DFT results

crystal & space group & case & functional & remark & result \\
\hline
α-cristobalite SiO2(101) with 4.9 single silanols per nm² & - & reaction O-Hf(C5H5)(NMe2)2* + H2O + H2O → O-Hf(C5H5)(NMe2)(OH)* + HNMe2 + H2O (co-reactant's ligand exchange; following O-H* + HfCp(NMe2)3 → O-Hf(C5H5)(NMe2)2* + HNMe2; the grafted Hf is bonded to one O of the surface), 1.63 nm² cell & r2SCAN+rVV10 & - & d(H–O) at the TS (bond formed) 1.44 Å; d(H–N) at the TS (bond formed) 1.39 Å; d(Hf–O) at the TS (bond formed) 2.26 Å; transition-state interatomic distance of the O–H bond broken in the reaction, smaller of two values 1.05 Å; R(O-H) in the transition-state geometry, longer of the two bonds broken 1.13 Å; transition-state interatomic distance of the Hf–N bond broken in the reaction 2.16 Å \\
lanthanum-doped o-HfO2 (Pbcn), dopant content 12.5% of cation sites, compensating oxygen-vacancy content 3.12% of oxygen sites & - & stress-free, one quasi-random Hf28La4O62 cell & r²SCAN & not checked against measurements & shortest cell edge in the pseudocubic setting 5.010 Å; intermediate pseudocubic lattice parameter 5.247 Å; longest edge of the pseudocubic cell 5.668 Å \\
the gas-phase dissociative ionization e⁻ + SnCl3(OSiMe3) → SnCl2(OSiMe3) + Cl⁺ + 2 e⁻ & - & - & r2SCAN-D4//ωB97X-D3(BJ) & not checked against measurements & thermochemical threshold at 0 K 16.56 eV \\
regular C-C bond near the SiO2/4H-SiC interface (polar faces, model 4) & - & 1.1 Å into the 4H-SiC from interface 1, the Si face, (0001), of 4H-SiC against SiO2, total charge +1, reaction: among the atoms of C-H-C, a step that breaks C-H and forms C-C and O-H & r2SCAN + transition-state theory with a kT/h prefactor & one path at one site in one model; a more direct path may be much lower; the products have a lower arrangement; not checked against measurements & decadic logarithm of the ZPVE-corrected rate constant of the reverse reaction in s⁻¹ at 125 °C -1.9; decadic logarithm of the ZPVE-corrected rate constant of the reverse reaction in s⁻¹ at 400 °C 4.4 \\
bare germanium (001) wafer surface, 2×1 reconstructed & - & reaction Ge2H6(g) → Ge2H5* + H* (dissociative adsorption) at neighbouring atoms of two dimers in one row (bare Ge and bare Ge), 2.56 nm² cell & r2SCAN+rVV10 & not checked against measurements & pre-reaction adsorption energy, negative when bound -0.61 eV; reaction energy ΔE, separated reactants → product -1.71 eV \\
reaction Ti(CH3)Cl3(g) + 4 Si2Cl6(g) + 2 H2(g) → TiSi2(s) + 6 SiCl4(g) + CH4(g) + 3 HCl(g) & - & - & ωB97M-V with measured sublimation enthalpies and rev-vdW-DF2's formation energy of the solid & this method missed its lab check & reaction enthalpy at 298 K -0.42 eV \\
bare silicon (001) wafer surface, 2×1 reconstructed & - & reaction BH3(g) → BH2* + H* (dissociative adsorption; BH2 goes to the Sb atom and H to the Si atom) at the two atoms of one dimer (bare Si and bare Sb), 2.36 nm² cell & HSE06-D3(BJ)//r2SCAN+rVV10 & r2SCAN+rVV10 missed its lab check on barriers; a higher saddle may lie on the way; the adsorbed state is at another site & activation barrier relative to the adsorbed state 1.62 eV \\
adsorbate-free Cu(111) surface & - & ordered monolayer of the phosphonic acid C11H25O3P (R-PO(OH)2 → RPO3H* + ½ H2, R = undecyl), 3.64 molecules per nm², 1 per cell & optB88-vdW on rev-vdW-DF2 geometries & not checked against measurements; noisy by about 0.05 eV & Φ_bare 5.08 eV \\
regular Hf-O bond near the interface of HfO2/nitrided SiO2 on Si(001) & - & 1.1 Å into the amorphous SiO2 from interface 2, the first interface of SiO2 with HfO2, total charge 0, reaction: Hf-O + H2 → Hf-H + H-O & HISS & one path at one site in one model; the bonds that change differ from those named; an end point may not be fully relaxed; not checked against measurements & energy change from the isolated neutral site and gaseous H2 to the initial state 0.10 eV; saddle-point energy relative to the neutral site and H2 at infinite separation 2.53 eV; ΔEFS vs. neutral site + H2(g) 1.69 eV \\
gas-phase reaction Co(MeCp)2 → Co(MeCp) + MeCp & - & - & ωB97M-V//PBE0-D3(BJ) & not checked against measurements; unsure, as CCSD(T) disagrees; a ground state's spin is unsure & ΔH_diss(298 K) of the bond 348.6 kJ mol⁻¹; reaction Gibbs free energy at 298 K and 1 bar 286 kJ mol⁻¹; reaction Gibbs free energy at 500 K and 1 bar 242 kJ mol⁻¹; reaction Gibbs free energy at 700 K and 1 bar 200 kJ mol⁻¹ \\
monoclinic HfO2 & P21/c & Mn on Hf's site, charge -2, spin 5/2, about C1 symmetry, nucleus: O with 3 Hf at 2.10 to 2.19 Å and 1 Mn at 2.22 Å, 2.22 Å from the atom with the most spin, mean of 2 alike & r2SCAN on HSE06 geometries & - & ¹⁷O CQ -0.67 MHz; Voronoi atomic spin population ρ 0.039 electrons \\
near-interfacial V_O center in the SiO2 (amorphous)/β-Ga2O3(-201) stack & - & 1.0 Å into the β-Ga2O3 from interface 1, total charge 0, reaction: the O vacancy + H2 → 2 H on its cations & r²SCAN & one path at one site in one model; a lower spin state wasn't relaxed; not checked against measurements & energy change from the isolated neutral site and gaseous H2 to the initial state 2.24 eV; ΔEFS vs. neutral site + H2(g) -1.28 eV \\